Computed values

CdBe2Se3 (space group Fdd2, no. 43) by AMSET without the carriers' screening of phonons (r²SCAN's bands fitted to HSE06's, with spin-orbit coupling) → AMSET-calculated hole mobility μh at 600 K 15 cm² V⁻¹ s⁻¹, maximum p-type power factor at 600 K from AMSET 6.4 μW/(cm K²), p-type Seebeck coefficient S (10¹⁹ cm⁻³, 600 K, AMSET) 377 μV K⁻¹, figure of merit zT at 600 K and optimal hole doping, using an assumed value of κl 0.31, AMSET hole mobility along the second-best axis at 600 K 14 cm² V⁻¹ s⁻¹, inverse hole lifetime due to polar phonons in the impurity-free crystal at 600 K 137.9 per ps
AgGaSnSe4 (space group I-4, no. 82) by AMSET without the carriers' screening of phonons (r²SCAN's bands fitted to HSE06's, with spin-orbit coupling) → AMSET-calculated hole mobility μh at 600 K 8 cm² V⁻¹ s⁻¹, maximum p-type power factor at 600 K from AMSET 8.5 μW/(cm K²), p-type Seebeck coefficient S (10¹⁹ cm⁻³, 600 K, AMSET) 446 μV K⁻¹, figure of merit zT at 600 K and optimal hole doping, using an assumed value of κl 0.39, AMSET hole mobility along the second-best axis at 600 K 8 cm² V⁻¹ s⁻¹, inverse hole lifetime due to polar phonons in the impurity-free crystal at 600 K 173.0 per ps
Al2S3 (space group R-3c) by AMSET without the carriers' screening of phonons (r²SCAN's bands fitted to HSE06's, with spin-orbit coupling) → AMSET-calculated hole mobility μh at 600 K 9 cm² V⁻¹ s⁻¹, maximum p-type power factor at 600 K from AMSET 11.5 μW/(cm K²), p-type Seebeck coefficient S (10¹⁹ cm⁻³, 600 K, AMSET) 471 μV K⁻¹, figure of merit zT at 600 K and optimal hole doping, using an assumed value of κl 0.49, AMSET hole mobility along the second-best axis at 600 K 9 cm² V⁻¹ s⁻¹, inverse hole lifetime due to polar phonons in the impurity-free crystal at 600 K 182.6 per ps
Cs4ZnP2 (space group R-3m, no. 166) by AMSET without the carriers' screening of phonons (r²SCAN's bands fitted to HSE06's, with spin-orbit coupling) → AMSET-calculated hole mobility μh at 600 K 1 cm² V⁻¹ s⁻¹, maximum p-type power factor at 600 K from AMSET 1.5 μW/(cm K²), p-type Seebeck coefficient S (10¹⁹ cm⁻³, 600 K, AMSET) 493 μV K⁻¹, figure of merit zT at 600 K and optimal hole doping, using an assumed value of κl 0.09, AMSET hole mobility along the second-best axis at 600 K 1 cm² V⁻¹ s⁻¹, inverse hole lifetime due to polar phonons in the impurity-free crystal at 600 K 820.6 per ps
indium oxide hydroxide (space group Pmn21, no. 31) by AMSET without the carriers' screening of phonons (r²SCAN's bands fitted to HSE06's, with spin-orbit coupling) → AMSET-calculated hole mobility μh at 600 K 1 cm² V⁻¹ s⁻¹, maximum p-type power factor at 600 K from AMSET 4.2 μW/(cm K²), p-type Seebeck coefficient S (10¹⁹ cm⁻³, 600 K, AMSET) 609 μV K⁻¹, figure of merit zT at 600 K and optimal hole doping, using an assumed value of κl 0.24, AMSET hole mobility along the second-best axis at 600 K 1 cm² V⁻¹ s⁻¹, inverse hole lifetime due to polar phonons in the impurity-free crystal at 600 K 719.5 per ps
Sr3Co(CN)3 (space group P63/m, no. 176) by AMSET without the carriers' screening of phonons (r²SCAN's bands fitted to HSE06's, with spin-orbit coupling) → AMSET-calculated hole mobility μh at 600 K 0.0 cm² V⁻¹ s⁻¹, maximum p-type power factor at 600 K from AMSET 2.6 μW/(cm K²), p-type Seebeck coefficient S (10¹⁹ cm⁻³, 600 K, AMSET) 600 μV K⁻¹, figure of merit zT at 600 K and optimal hole doping, using an assumed value of κl 0.15, AMSET hole mobility along the second-best axis at 600 K 0.0 cm² V⁻¹ s⁻¹, inverse hole lifetime due to polar phonons in the impurity-free crystal at 600 K 728.8 per ps
Cd2Si2AsP3 (space group C2, no. 5) by AMSET without the carriers' screening of phonons (r²SCAN's bands fitted to HSE06's, with spin-orbit coupling) → AMSET-calculated hole mobility μh at 600 K 57 cm² V⁻¹ s⁻¹, maximum p-type power factor at 600 K from AMSET 23.7 μW/(cm K²), p-type Seebeck coefficient S (10¹⁹ cm⁻³, 600 K, AMSET) 369 μV K⁻¹, figure of merit zT at 600 K and optimal hole doping, using an assumed value of κl 0.69, AMSET hole mobility along the second-best axis at 600 K 49 cm² V⁻¹ s⁻¹, inverse hole lifetime due to polar phonons in the impurity-free crystal at 600 K 51.3 per ps
Mg2SbN3 (space group C2/m), temperature: 600, bands: hse06, carriers: holes, doping: 19 by AMSET without the carriers' screening of phonons (r²SCAN's bands fitted to HSE06's, with spin-orbit coupling) → AMSET-calculated hole mobility μh at 600 K 7 cm² V⁻¹ s⁻¹, AMSET hole mobility along the second-best axis at 600 K 8 cm² V⁻¹ s⁻¹, ratio of POP to total scattering rate for holes in the pristine crystal at T = 600 K 90 %, inverse hole lifetime due to polar phonons in the impurity-free crystal at 600 K 190.6 per ps, μp from AMSET at 600 K and 10¹⁹ holes/cm³ 6 cm² V⁻¹ s⁻¹, AMSET electrical conductivity at 600 K for a hole concentration of 10¹⁹ cm⁻³ 10 S/cm
ScNbPd2Sn2 (space group R3m, no. 160) by AMSET without the carriers' screening of phonons (r²SCAN's bands fitted to HSE06's, with spin-orbit coupling) → AMSET-calculated hole mobility μh at 600 K 35 cm² V⁻¹ s⁻¹, maximum p-type power factor at 600 K from AMSET 51.7 μW/(cm K²), p-type Seebeck coefficient S (10¹⁹ cm⁻³, 600 K, AMSET) 468 μV K⁻¹, figure of merit zT at 600 K and optimal hole doping, using an assumed value of κl 1.32, AMSET hole mobility along the second-best axis at 600 K 51 cm² V⁻¹ s⁻¹, inverse hole lifetime due to polar phonons in the impurity-free crystal at 600 K 35.2 per ps
thorium oxide telluride (space group P4/nmm, no. 129) by AMSET without the carriers' screening of phonons (r²SCAN's bands fitted to HSE06's, with spin-orbit coupling) → AMSET-calculated hole mobility μh at 600 K 52 cm² V⁻¹ s⁻¹, maximum p-type power factor at 600 K from AMSET 5.2 μW/(cm K²), p-type Seebeck coefficient S (10¹⁹ cm⁻³, 600 K, AMSET) 187 μV K⁻¹, figure of merit zT at 600 K and optimal hole doping, using an assumed value of κl 0.23, AMSET hole mobility along the second-best axis at 600 K 68 cm² V⁻¹ s⁻¹, inverse hole lifetime due to polar phonons in the impurity-free crystal at 600 K 117.6 per ps
B1 barium monotelluride by AMSET without the carriers' screening of phonons (r²SCAN's bands fitted to HSE06's, with spin-orbit coupling) → AMSET-calculated hole mobility μh at 600 K 8 cm² V⁻¹ s⁻¹, maximum p-type power factor at 600 K from AMSET 5.0 μW/(cm K²), p-type Seebeck coefficient S (10¹⁹ cm⁻³, 600 K, AMSET) 382 μV K⁻¹, figure of merit zT at 600 K and optimal hole doping, using an assumed value of κl 0.23, AMSET hole mobility along the second-best axis at 600 K 8 cm² V⁻¹ s⁻¹, inverse hole lifetime due to polar phonons in the impurity-free crystal at 600 K 369.1 per ps
KAuSe2 (space group P4/mbm, no. 127) by AMSET without the carriers' screening of phonons (r²SCAN's bands fitted to HSE06's, with spin-orbit coupling) → AMSET-calculated hole mobility μh at 600 K 5 cm² V⁻¹ s⁻¹, maximum p-type power factor at 600 K from AMSET 7.7 μW/(cm K²), p-type Seebeck coefficient S (10¹⁹ cm⁻³, 600 K, AMSET) 490 μV K⁻¹, figure of merit zT at 600 K and optimal hole doping, using an assumed value of κl 0.35, AMSET hole mobility along the second-best axis at 600 K 6 cm² V⁻¹ s⁻¹, inverse hole lifetime due to polar phonons in the impurity-free crystal at 600 K 225.1 per ps